Computed values

MgB12H9 (space group P1)
functional: r²SCAN
net magnetic moment μ: 0.00 Bohr magnetons per atom